Calculated properties

When a (10-10) slab of CrPtTe₄ in P-3m1 (d_slab = 6.9 Å) is calculated with GGA-PBEsol, the net spin moment is 0.48 μ_B/atom.
We ran r²SCAN on a (11-20) slab of CoRu in R-3m (d_slab = 6.4 Å) and found that its net spin moment is 1.09 μ_B/atom.
When the (001) surface of Ir2Co3 in Immm (6.5 Å film) is calculated with LDA, the net spin moment is 1.14 μ_B/atom.
We ran r²SCAN on a (110) film of MnFePdSi (about 8 Å thick, with Co for the outermost Fe) and found that its net spin moment is 1.35 μ_B/atom.